First-principles data

cubic Hf-Mo-Au compound Hf$_2$MoAu in Fm$\bar{3}$m | PBEsol+SOC | density of states within about 0.2 eV of the Fermi level: 0.772 states/eV per atom | mean Fermi velocity: 4.073 10⁵ m/s
trigonal hafnium titanium bismuth phosphide Hf$_3$TiBi$_2$P$_2$ in P3m1 | PBEsol | density of states within about 0.2 eV of the Fermi level: 0.290 states/eV per atom | shear modulus (Hill average): 67.48 GPa | Young's modulus (Hill average): 170.4 GPa | elastic constant C11: 179.3 GPa | elastic constant C12: 78.96 GPa | elastic constant C13: 92.60 GPa
RuB in I41md | LDA | density of states within about 0.2 eV of the Fermi level: 0.629 states/eV per atom | mean Fermi velocity: 3.198 10⁵ m/s | energy relative to the P-6m2 structure: 78.45 meV/atom
cubic Au-Cu compound Au$_3$Cu in Pm$\bar{3}$m, (110) biaxial strain, ε = +1% | mBEEF (remark: doubtful: the k-mesh, or the interpolation on it, may be too coarse) | density of states within about 0.2 eV of the Fermi level: 0.305 states/eV per atom | mean Fermi velocity: 8.463 10⁵ m/s
trigonal tin germanide SnGe$_5$ in P3m1, at 6 GPa | MS-B86bl | density of states within about 0.2 eV of the Fermi level: 0.030 states/eV per atom
tetragonal zirconium titanium arsenide ZrTiAs in I4/mmm | LDA | density of states within about 0.2 eV of the Fermi level: 0.536 states/eV per atom
orthorhombic Ru-Zn-Al compound Ru$_2$ZnAl$_3$ in Cmmm | r2SCAN | density of states within about 0.2 eV of the Fermi level: 0.326 states/eV per atom
NbRuNiAl in I-4m2 | r2SCAN | density of states within about 0.2 eV of the Fermi level: 0.608 states/eV per atom | mean Fermi velocity: 2.451 10⁵ m/s
tetragonal titanium nickel silicide TiNi$_2$Si$_2$ in I4/mmm | WC | density of states within about 0.2 eV of the Fermi level: 0.770 states/eV per atom
orthorhombic V-Al compound V$_5$Al in Cmmm | TM | density of states within about 0.2 eV of the Fermi level: 1.038 states/eV per atom
orthorhombic tin silicide Sn$_2$Si$_3$ in Imm2 | PBEsol | density of states within about 0.2 eV of the Fermi level: 0.079 states/eV per atom
trigonal Pt-Pd compound PtPd$_2$ in P$\bar{3}$m1, (0001) biaxial strain, ε = +1% | PBEsol | density of states within about 0.2 eV of the Fermi level: 1.942 states/eV per atom | mean Fermi velocity: 3.052 10⁵ m/s | energy relative to the unstrained cell: 3.110 meV/atom | mean in-plane stress, positive in tension: 3.382 GPa